{"formula": "cluster of 3 Mn atoms on W(110)", "case": "minimum-energy configuration found, non-reacted with the surface", "xc": "RPBE", "remark": "the same calculation in r2SCAN+rVV10 missed its lab check; its magnetic state differs between methods", "per-atom dissociation energy of the supported cluster into isolated adatoms [eV]": 0.15, "adatom detachment energy (one atom, final state an isolated adatom) [eV]": 0.27, "average binding energy per atom of the supported cluster, free-atom reference (positive = bound) [eV]": 3.20}
{"formula": "substitutional Br at a top-layer Al site of the Al/Rh-terminated RhAl(110) surface", "case": "Br does not stay on-site when relaxed", "xc": "rev-vdW-DF2", "signed vertical distance of Br above the clean slab's top atoms [Å]": 1.42, "off-centre displacement of the bromine atom [Å]": 1.75, "distance from the bromine atom to its nearest aluminum neighbor [Å]": 2.53, "distance from the bromine atom to its nearest rhodium neighbor [Å]": 2.71, "Bader charge on Br [e]": -0.51, "maximum host-atom displacement Δr_max [Å]": 0.13}
{"formula": "a single Cu adatom on Ir(111) under 1.5% of biaxial tension", "xc": "RPBE", "remark": "not checked against measurements", "hopping barrier along the easiest diffusion direction [eV]": 0.138}
{"formula": "breaking of the Zr-O bond in a cluster model of ZrO₂, Zr(OH)₃-OZr(OH)₃, on reaction with HF₂⁻ in the aqueous phase", "case": "3 additional explicit water molecules, 1 M etchant, pathway in which the metal first binds the incoming group", "xc": "LC-ωPBE-D3(BJ)/SMD//B3LYP-D4", "remark": "this method missed its lab check; includes the metal's uptake of water; the metal may hold too few waters; forms with a further bridge, which can be much lower, were left out", "ΔG(separated reactants → Int3, 25 °C) with the bond unbroken and a new metal-bound group other than H₂O [kJ/mol]": -114.4, "Gibbs free energy change at 25 °C from the separated reactants to transition state 4 (in which 2 H transfers occur) [kJ/mol]": -74.8, "Gibbs energy of the fourth intermediate relative to the separated reactants (with the bond whole and a new group other than water on the metal, 25 °C) [kJ/mol]": -78.2, "Gibbs energy at 25 °C of the fifth transition state, in which the zirconium–oxygen bond breaks, measured from the separate reactants [kJ/mol]": -65.9, "G_rel of the product complex (25 °C, reference: infinitely separated reactants) [kJ/mol]": -96.6}
{"formula": "gas-phase dissociative electron attachment e⁻ + Mg(tBu)Cl → MgCl⁻ + tBu", "xc": "B2GP-PLYP-D3(BJ)//ωB97X-D3(BJ)", "remark": "not checked against measurements", "thermodynamic energy threshold E_thr at 0 K [eV]": 0.52}
{"formula": "Al-doped HfO2/SiO2 on Si(001)", "case": "O atom (bonded to 1 Si at 1.59 Å and 1 Hf at 1.95 Å with an angle of 122°; 1.0 Å into the amorphous HfO2 from the SiO2/HfO2 interface nearest the channel's lower face) in a stack", "xc": "r2SCAN ΔSCF on HSE06 geometries", "remark": "atoms' shifts narrowly missed their lab check; one small model of the interface; includes this model's interface dipole", "O 1s core-level shift relative to the mean binding energy inside the amorphous SiO₂ on the channel's top face [eV]": -0.62}
{"formula": "germanium", "case": "Ir on a lattice site (Ir(Ge)), N↑ − N↓ equivalent to 0 μB at q = +1 and 1 μB at q = 0", "xc": "HISS + one-dimensional multiphonon theory with HSE06 coupling", "remark": "the carrier changes its orbital on the way; from an extrapolated curve; other routes probably dominate; such values missed their lab check badly, and real capture can be far faster", "direct NMP electron capture cross section, 300 K, charge state +1 [cm²]": 1e-22}
{"formula": "scission of surface-bound CNC(CH₃)NC into surface-bound CH₃CNC and CN on Rh(111)", "xc": "harmonic transition-state theory on RPBE//rev-vdW-DF2", "decadic logarithm of the forward rate coefficient in s⁻¹ at 200 °C": -10.4, "decadic logarithm of the forward rate coefficient in s⁻¹ at 300 °C": -6.4, "decadic logarithm of the forward rate coefficient in s⁻¹ at 400 °C": -3.5, "log10 of the reverse reaction rate per site in s⁻¹ at unit coverages and 300 °C": 5.4}
{"formula": "cyclo[C(CHCH)CHCHCHCHCH]_ads → cyclo[C(CHC)CHCHCHCHCH]_ads + H_ads at the ruthenium (10-11) surface", "xc": "harmonic transition-state theory on rev-vdW-DF2", "remark": "this method missed its lab check on barriers", "decadic logarithm of the forward rate coefficient in s⁻¹ at 200 °C": 10.2, "decadic logarithm of the forward rate coefficient in s⁻¹ at 300 °C": 10.7, "decadic logarithm of the forward rate coefficient in s⁻¹ at 400 °C": 11.1, "log10 of the reverse reaction rate per site in s⁻¹ at unit coverages and 300 °C": 6.3}
{"formula": "SiO₂ (amorphous, Si-CH₃ coverage 4.1 nm⁻²)", "case": "etch step (*O)2Si(CH3)2 + HCl(g) → (*O)SiCl(CH3)2 + *OH (HCl breaking the Si-O back bond), Si site with initial bond lengths Si-O 1.64, 1.65 Å and Si-C 1.84, 1.85 Å, breaking the 1.65 Å bond, 1.45 nm² cell", "xc": "HSE06-D3(BJ)//r2SCAN+rVV10 with a ωB97M-V cluster correction", "remark": "not checked against measurements; may include the release of crowding strain; one patch of a glass that a learned potential made; one site of one small amorphous model", "product energy relative to the separated reactants [eV]": 0.38}
{"formula": "the gas-phase dissociative ionization e⁻ + InHI → InH⁺ + I + 2 e⁻", "xc": "PBE0-D3(BJ)//ωB97X-D3(BJ)", "remark": "not checked against measurements", "thermodynamic energy threshold E_thr at 0 K [eV]": 9.66}
{"formula": "Y/Nb co-substituted Pca2₁ Hf₀.₅Zr₀.₅O₂ (Y on 12.5% of cation sites, Nb on 12.5% of cation sites)", "case": "zero stress, single Hf₁₂Zr₁₂Y₄Nb₄O₆₄ SQS, homogeneous polarization switching via Pbcm, O ions crossing the cation planes", "xc": "r2SCAN+rVV10", "V‡ per cation site [Å3]": 33.16, "computed band gap (at the transition state) [eV]": 3.5}
{"formula": "gaseous Ga2(C8H18As)2(Et)4 in the saturated vapor over solid Ga2(C8H18As)2(Et)4 (C8H18As has SMILES CC(C)(C)[As-]C(C)(C)C)", "case": "molecular solid, space group: P2/c, formula units per primitive cell: 2, packing: hypothetical, from the In analog", "xc": "rev-vdW-DF2", "remark": "this method missed its lab check on differences between like compounds; melting and decomposition are ignored; this method overstates metal-organics' vapor pressures, on average over tenfold; this functional's sublimation energies depend on the pseudopotentials", "mole fraction at the temperature giving a vapor pressure of 1 Torr": 0.60}
{"formula": "zirconium", "sg": "#194", "case": "Cu in solid solution", "xc": "PBEsol on r2SCAN geometries", "remark": "the same calculation in r2SCAN missed its lab check on differences between solutes", "activation energy for vacancy-mediated diffusion at equilibrium, referenced to the most stable site [eV]": 2.97}
{"formula": "rutile TiO₂ with 2 Ti replaced by Ga and 2 interstitial lithium in a supercell of 8 formula units", "case": "stress-free C2 structure, lowest-energy arrangement identified", "xc": "HSE06 on r2SCAN+rVV10 geometries", "remark": "not checked against measurements; functionals give different forms of the rutile cell", "computed band gap [eV]": 4.3}
{"formula": "β-Si3N4(0001) with 6.0 OH and 6.0 NH per nm², carrying the product of Ru(dmbd)(CO)3 → Ru(dmbd)(CO)2* + CO", "case": "reaction Ru(dmbd)(CO)2* + H2 → Ru(dmbd)(CO)2(H2) (which leaves the surface), cell footprint 1.50 nm²", "xc": "HSE06-D3(BJ)//r2SCAN+rVV10", "remark": "not checked against measurements; the saddle may be that of another motion; the slab has a lower form", "activation energy from the adsorbed state [eV]": 0.46, "E_TS relative to the separated reactants [eV]": 0.36}
{"formula": "isolated neutral F–Pb atom pair", "case": "lowest state found, impact parameter b = 0, vs. E_cm", "xc": "scalar-relativistic CCSD(T)", "remark": "not checked against measurements", "minimum interatomic separation R_min in a collision at 300 eV [Å]": 0.746, "minimum interatomic separation R_min in a collision at 1000 eV [Å]": 0.524, "minimum interatomic separation R_min in a collision at 3000 eV [Å]": 0.3552}
{"formula": "amorphous Al₂O₃ surface with an OH density of 7.2 nm⁻²", "case": "inhibitor layer of benzenethiol (bound by PhSH + OH* → C6H5S* + H2O), cell footprint 1.11 nm²", "xc": "optB88-vdW//r2SCAN+rVV10", "remark": "r2SCAN+rVV10 missed its lab check on layers' densities and losses; one patch of a glass that a learned potential made; the slab has a lower form", "ΔE per molecule added, θ = 0 → 0.9 nm⁻² [eV]": -0.30, "ΔE per molecule added, θ = 0.9 → 1.8 nm⁻² [eV]": -0.16}
{"formula": "gas-phase dissociation SiMe2(NHSiMe3)⁻ → SiMe(NHSiMe3) + CH3⁻", "xc": "ωB97M-V//ωB97X-D3(BJ)", "remark": "not checked against measurements", "dissociation energy at 0 K [eV]": 3.07}
{"formula": "the gas-phase reaction Li(guan) → Li + guan", "case": "guan: N,N'-diisopropyl-2-dimethylamidoguanidinato", "xc": "a collision-limit estimate on CCSD(T)//PBE0-D3(BJ)", "remark": "not checked against measurements; the program warned about an electronic state", "log10 of an upper bound on the high-pressure rate constant in s⁻¹ at 200 °C": -25.6, "log10 of an upper bound on the high-pressure rate constant in s⁻¹ at 300 °C": -18.2, "log10 of an upper bound on the high-pressure rate constant in s⁻¹ at 400 °C": -13.0}
{"formula": "α-PbO₂-structured TiO₂ with 2 Ti replaced by Al and 2 O replaced by Cl in a cell of 8 formula units", "case": "energetically most favorable arrangement found, stress-free cell (P-1)", "xc": "r2SCAN+rVV10", "remark": "not checked against measurements; the α-PbO2-type cell is partly reconstructed; the α-PbO2-type cell's phonons weren't tested", "smallest lattice constant [Å]": 4.796, "intermediate unit-cell length [Å]": 4.950, "largest of the lattice constants a, b and c [Å]": 5.503, "V/Z [Å3]": 32.27, "maximum atomic displacement from ideal positions [Å]": 0.62}
{"formula": "gaseous ZnEt2", "case": "name: diethylzinc (DEZ)", "xc": "r2SCAN-D4//ωB97X-D3(BJ)", "remark": "not checked against measurements", "IP_ad [eV]": 7.81}
{"formula": "gaseous cyclo[CH2CH2CH2CH2CH2CH2]", "xc": "PBE0-D3(BJ)", "d_min(C-H) [Å]": 1.090, "longest carbon-hydrogen bond length [Å]": 1.10, "C-C distance [Å]": 1.52}
{"formula": "transition state for the oxidative addition reaction Ru(C₆H₆) + HCl → RuH(C₆H₆)Cl in the gas phase", "case": "reaction path with spin multiplicity 1", "xc": "ωB97X-D3(BJ)", "remark": "spin-contaminated", "length of the breaking Cl–H bond [Å]": 1.29, "breaking-bond Cl-H MBO": 0.92, "interatomic distance R(Ru-Cl) of the incipient bond [Å]": 2.55, "Mayer bond order of the incipient Ru···Cl bond": 0.34, "interatomic distance R(Ru-H) of the incipient bond [Å]": 2.55, "Mayer bond order of the incipient Ru···H bond": 0.04}